Calculated properties

A 2D form of AlNaP<sub>2</sub>Se<sub>6</sub> in C2 (1L nanosheet) was studied in HSE06+D3, where its calculated band gap equals 3.21 eV.

Within HSE12, the (010) surface of InTeS in P21/c (10.4 Å film) is found to have a calculated band gap of 1.63 eV.

Within r2SCAN+SOC, InLi<sub>2</sub>Mg (110) in Fm-3m (11.7-Å-thick slab) is found to have a calculated band gap of 0.00 eV.

FrNaH2 in P4/nmm was studied in HSE, where its calculated band gap equals 3.45 eV.

A sheet of LaH2Cl in R-3m (3 layers) was studied in r2SCAN+D3(BJ), where its calculated band gap equals 2.63 eV.

Within HSE, the (110) surface of Y3AgZn2 in P4/mmm (10.0 Å film) is found to have a calculated band gap of 0.00 eV.

Al<sub>2</sub>Cu<sub>3</sub>Hf<sub>2</sub>Ni (11-20) in P3m1 (4.1-Å-thick slab) was studied in HSE, where its calculated band gap equals 0.00 eV.

F<sub>3</sub>InTl in I4/mmm was studied in HSEsol, where its calculated band gap equals 3.48 eV.